Simulation summary

r²SCAN predicts that Cu3Ga (Fm-3m) has a density of 8.89 g/cm3, a signed distance to the hull of all other phases (positive above) of 20 meV atom⁻¹, an atomization energy per atom of 3.72 eV atom⁻¹ and a DOS(EF) of 0.26 per eV per atom.
r²SCAN gives ReB3 (rhenium triboride) (P-6m2) a density of 10.80 g/cm3, a signed distance to the hull of all other phases (positive above) of 45 meV atom⁻¹, an atomization energy per atom of 6.77 eV atom⁻¹ and a DOS(EF) of 0.11 per eV per atom.